Simulation summary

| crystal | space group | method | result |
|---|---|---|---|
| CuSc5Te8 | F-43m | r2SCAN+rVV10 | me* 0.60 m₀ |
| CuNiRhSn | F-43m | r²SCAN | small-sphere absorption in water over the 400–700 nm range 23 μm²/μm³; small-sphere absorption in water over the 700–1350 nm range 7.1 μm²/μm³ |
| Al2C2Ta3Ti | P3m1 | r²SCAN | small-sphere absorption in water over the 400–700 nm range 13 μm²/μm³; small-sphere absorption in water over the 700–1350 nm range 5.3 μm²/μm³ |
| Hf2Al3Si2 | C2/m | r²SCAN | interband ε2 at 3 eV 23; interband ε2 at 5 eV 12 |